{"formula": "clean Al(111) surface", "case": "surface Al atom (bonded to H and 9 Al; 0.2 Å above the adsorbate-free surface's top heavy atom) beside the adsorbed product of the step N2H4 → NHNH2* + H* (N2H4 dissociates at a bond to H), coverage = 0.91/nm2", "xc": "r²SCAN+rVV10", "remark": "the product may have lower forms", "Al–H bond length [angstrom]": 1.65, "minimum bond distance r_min(Al–Al) [angstrom]": 2.80, "length of the longest aluminum–aluminum bond [angstrom]": 3.00}